| compound | space group | system | method | remark | surface energy per unit area [J m-2] | expt. |
|---|---|---|---|---|---|---|
| (100) La1 Ni2 P2 surface | I4/mmm | 4.0 Å thick | r2SCAN+rVV10 | doubtful: it includes the strain energy of another functional's geometry | 1.56 | - |
| TiVCo2Si2 | P21/m | (010) surface, 7.3 Å film | DFT (PBEsol) | doubtful: it includes the strain energy of another functional's geometry | 3.09 | - |
| (11-20) NiAs-type PdSb surface | - | 12.3 Å thick | DFT (PBEsol) | - | 0.91 | - |
| (010) monoclinic ZrO2 surface | P2_1/c | 7.9 Å thick | rigid-ion Morse (force field) | - | 3.82 | ZrO2 (monoclinic, P21/c): mean surface energy = 2.9 J/m² (surface enthalpy, hydrated surface, averaged over facets, calorimetry on nanoparticles) |
| (100) O2 Ru1 surface | P4_2/mnm | 11.2 Å thick | DFT (PBE) | doubtful: it includes the strain energy of another functional's geometry | 1.36 | - |
| (10-10) N1 W1 surface | P6_3mc | 5.0 Å thick | DFT (PBEsol) | - | 1.39 | - |
| (11-20) Ca1 F1 I1 surface | P6_3/mmc | 11.0 Å thick | r2SCAN+D3(BJ) | doubtful: it includes the strain energy of another functional's geometry | 0.21 | - |
| (010) B2 Co1 Fe1 surface | Amm2 | 5.7 Å thick | DFT (PBE) | - | 3.16 | - |
| (010) M'-LuTaO4 surface | P2/c | 5.4 Å thick | r2SCAN meta-GGA | doubtful: it includes the strain energy of another functional's geometry | 0.74 | - |
| FeCoNi | I4mm | (100) surface, 3.7 Å film | MEAM (force field) | - | 2.17 | - |
| stishovite (SiO2) | - | (110) face, 12.0 Å thick | PBE+D3 | doubtful: it includes the strain energy of another functional's geometry | 1.60 | SiO2 (amorphous): mean surface energy = 0.27 J/m² (surface enthalpy) |
| (110) In1 N2 Sc1 surface | P4/mmm | 4.5 Å thick | DFT (PBEsol) | - | 1.03 | - |
| zinc-blende CdS | F-43m | (110) surface, 6.2 Å film | SCAN | doubtful: it includes the strain energy of another functional's geometry | 0.50 | - |
| (010) Co1 Fe3 surface | Immm | 4.0 Å thick | EAM (force field) | - | 1.61 | - |
| (0001) ilmenite-type LiNbO3 surface | R-3 | 14.2 Å thick | CHGNet 0.3.0+D3(BJ) (machine-learned potential) | - | 0.49 | - |
| (001) Bi2 Ca1 surface | Cmcm | 11.3 Å thick | AM05 | - | 0.62 | - |